Calculated properties

* Mo₃S₂Se₄ (Cm): r2SCAN+D3(BJ) shortest distance from Se to its first shell of neighbours 2.518 Å, longest distance from Se to its first shell of neighbours 2.533 Å
* Pb₂MgCdSn₂Se₆ (C2): HSE shortest distance from Se to its first shell of neighbours 2.759 Å, longest distance from Se to its first shell of neighbours 3.186 Å
* PtNb₂Se₆ (C2/m): r2SCAN+D3(BJ) shortest distance from Se to its first shell of neighbours 2.449 Å, longest distance from Se to its first shell of neighbours 2.740 Å
* In₃GaSe₃S (Cm): HSE06+D3 shortest distance from Se to its first shell of neighbours 2.459 Å, longest distance from Se to its first shell of neighbours 2.648 Å
* Hg₅ZnS₄TeSe (Pm): r²SCAN shortest distance from Se to its first shell of neighbours 2.441 Å, longest distance from Se to its first shell of neighbours 2.690 Å
* Zr₃S₃Se₂Te (Cm): r2SCAN+D3(BJ) shortest distance from Se to its first shell of neighbours 2.662 Å, longest distance from Se to its first shell of neighbours 2.718 Å
* molybdenum(IV) selenide (P2₁/m): r2SCAN+D3(BJ) shortest distance from Se to its first shell of neighbours 2.493 Å, longest distance from Se to its first shell of neighbours 2.642 Å